Computed values

ZrTaNbMoS$_8$ (Pmm2) was studied in vdW-DF-C09, where its calculated band gap equals 0.00 eV.
Within rev-vdW-DF2, ordered W$_3$Se$_{0.5}$S$_{1.5}$ (Amm2) (remark: doubtful: it includes the strain energy of another functional's geometry) is found to have a heat of formation of -0.06 eV per atom.
Within PBEsol, Si$_5$C$_3$Sn$_2$ (Cm) is found to have a calculated band gap of 0.00 eV.
A substitutional Sc atom (site 2 of 2) in 4H-silver (1 in every 36 substituted) was studied in r2SCAN-L (remark: doubtful: the k-mesh, or the interpolation on it, may be too coarse), where its average DOS within approximately ±0.4 eV of the Fermi level equals 0.303 states/eV per atom.